We ran HSE06 ΔSCF on r2SCAN geometries on the Sb–Ge complex (Sb(Si)–Ge(Si)) in c-silicon (charge +1, atom: Sb with 3 Si at 2.55 Å and 1 Ge at 2.60 Å, part of the defect) (remark: such values missed their lab check, which had only other elements; one k-point can split like atoms by about 0.3 eV) and found that its Sb 3d XPS chemical shift vs. Sb on the Si site (q = +1) is -0.04 eV.

We ran HSE06 ΔSCF on r2SCAN geometries on Sb substituting for N in beta-silicon nitride (charge +2, on the N site with 3 Si at 1.73 Å, atom: Sb with 5 N at 2.33 to 3.00 Å and 3 Si at 2.36 Å, part of the defect) (remark: such values missed their lab check, which had only other elements) and found that its Sb 3d XPS chemical shift vs. Sb on the Si site (q = +1) is -1.90 eV.

When Sb substituting for Hf in HZO (space group Pc) (polar orthorhombic phase, Hf and Zr in alternate (001) planes, charge -1, atom: Sb with 7 O at 2.07 to 2.63 Å, part of the defect) is calculated with PBEsol ΔSCF on r2SCAN geometries (remark: such values missed their lab check, which had only other elements), the Sb 3d XPS chemical shift vs. Sb on the Hf site (q = +1) is -1.62 eV.

When Sb substituting for Zn in zincite (zinc(II) oxide) (charge +1, atom: Sb with 4 O at 2.04 to 2.13 Å, part of the defect) is calculated with HSE06 ΔSCF on r2SCAN geometries (remark: such values missed their lab check, which had only other elements), the Sb 3d XPS chemical shift vs. Sb on the Zn site (q = +3) is -1.97 eV.